Calculated properties

Crystal & Space group & System & Functional & Remark & Result \\
\hline
trigonal PbAl2CaSi & P3m1, trigonal & - & DFT (PBE) & - & density of states within about 0.4 eV of the Fermi energy 0.264 states/eV per atom \\
orthorhombic CoNiSi & Pnma, orthorhombic & - & DFT (PBE) & - & density of states within about 0.4 eV of the Fermi energy 0.702 states/eV per atom \\
monoclinic Ga4N2PAs & Pm, monoclinic & - & r2SCAN meta-GGA & - & density of states within about 0.4 eV of the Fermi energy 0.088 states/eV per atom \\
orthorhombic PtPdSr & Imma, orthorhombic & 1 + 1 superlattice & vdW-DF2 & - & density of states within about 0.4 eV of the Fermi energy 0.474 states/eV per atom \\
monoclinic CoMnFe2B4 & Pm, monoclinic & 1 + 1 superlattice & TPSS & - & density of states within about 0.4 eV of the Fermi energy 0.635 states/eV per atom; spin polarization near the Fermi level -51.02 %; largest atomic spin magnetic moment 1.621 μ_B \\
hexagonal MoNbSe2S2 & P-6m2, hexagonal & 2 + 2 superlattice & r2SCAN meta-GGA & doubtful & density of states within about 0.4 eV of the Fermi energy 0.411 states/eV per atom \\
Cd2MnNiS4 & P3m1 & 1 + 1 superlattice & AM05 & - & density of states within about 0.4 eV of the Fermi energy 0.440 states/eV per atom; spin polarization near the Fermi level -22.77 %; largest atomic spin magnetic moment 4.241 μ_B \\
A15 niobium-germanium & Pm-3n, cubic & - & DFT (PBE) & doubtful & density of states within about 0.4 eV of the Fermi energy 1.050 states/eV per atom \\
hexagonal AlPtSr & P-6m2, hexagonal & - & DFT (PBE) & - & density of states within about 0.4 eV of the Fermi energy 0.605 states/eV per atom \\
orthorhombic Mo2Ta & Fmmm, orthorhombic & - & rVV10 & - & density of states within about 0.4 eV of the Fermi energy 0.563 states/eV per atom \\
tetragonal NbZrCN & P4/mmm, tetragonal & 1 + 1 superlattice & DFT (PBE) & - & density of states within about 0.4 eV of the Fermi energy 0.380 states/eV per atom \\
trigonal SnVSe2S2 & P3m1, trigonal & 2 + 2 superlattice & RPBE & - & density of states within about 0.4 eV of the Fermi energy 0.461 states/eV per atom; spin polarization near the Fermi level 71.72 %; largest atomic spin magnetic moment 1.139 μ_B \\